Calculated properties

Q: What does RPBE ΔSCF on r2SCAN+rVV10 geometries give for a surface Cu atom (bonded to 9 Cu, and to Al of the adsorbate; 0.1 Å above the adsorbate-free surface's top heavy atom; one of 2 alike) beside intact adsorbed AlBr3 on pristine copper (111) substrate (coverage 1.14 per nm²) (remark: its lab check passed, but had no case like this)?
A: The Cu 2p3/2 core-electron binding energy (CEBE) from E_F on a scale anchored to one measured line is 932.77 eV and the binding energy offset of the copper 2p3/2 photoemission peak from the substrate's own peak is -0.04 eV.